Calculated properties

compound & space group & system & method & remark & energy of substitution [eV] \\
\hline
2H-NbSe2 & P63/mmc & W substituting for Nb, 1 in 8 & DFT (LDA) & doubtful: it includes the strain energy of another functional's geometry & 0.91 \\
H1 Te2 V1 & R3m & point defect $\mathrm{Nb_{V}}$, 1 of 13 replaced & rev-vdW-DF2 & doubtful: it includes the strain energy of another functional's geometry & -0.80 \\
D03 Fe$_3$Ge & - & point defect $\mathrm{Cr_{Ge}}$, 1 of 8 replaced & DFT-r2SCAN & doubtful & 0.41 \\
Cd4 S1 Se3 & Pmn2$_1$ & point defect $\mathrm{As_{Se}}$ (site 1 of 2), 1 of 12 replaced & DFT-r2SCAN & - & 2.39 \\
YAP (YAlO$_3$) & - & point defect $\mathrm{C_{O}}$ (5-fold site), 1 of 24 replaced & DFT-PBEsol & - & 9.42 \\
Ru6 Ti5 Zn1 & C2/m & point defect $\mathrm{Nb_{Ti}}$ (site 2 of 3), 1 of 10 replaced & DFT-HSE06 & doubtful: it includes the strain energy of another functional's geometry & 0.36 \\
Cd4 Hg3 Se1 Te6 & P1 & point defect $\mathrm{As_{Te}}$ (site 3 of 6), 1 of 12 replaced & r²SCAN+SOC & - & 1.22 \\
Mo1 P1 & P3m1 & point defect $\mathrm{F_{P}}$, 1 of 18 replaced & DFT-HSE06 & - & 1.59 \\